Computed values

Task: estimate the r2SCAN+U with independent particles and r2SCAN+U's gap, where absorption reaches 1 per μm result for monoclinic GeV3O9 in Cc (remark: by direct transitions alone, 0.12 eV above the indirect gap).
Answer: absorption onset (α = 1 μm⁻¹) 0.91 eV

Task: estimate the r2SCAN+U with independent particles and r2SCAN+U's gap, where absorption reaches 1 per μm result for rhombohedral MnFe2TiO6 in R3 (remark: by direct transitions alone, 0.33 eV above the indirect gap).
Answer: absorption onset (α = 1 μm⁻¹) 1.95 eV

Q: What does r2SCAN with independent particles and HSE06's gap, where absorption reaches 1 per μm give for tetragonal Pb4Lu2O7 in P-42m (remark: by direct transitions alone, 0.10 eV above the indirect gap)?
A: The absorption onset (α = 1 μm⁻¹) is 0.97 eV.

Task: estimate the r2SCAN+rVV10 with independent particles and HSE06's gap, where absorption reaches 1 per μm result for GaAlSb2 in P-4m2 (remark: by direct transitions alone, 0.22 eV above the indirect gap).
Answer: absorption onset (α = 1 μm⁻¹) 1.32 eV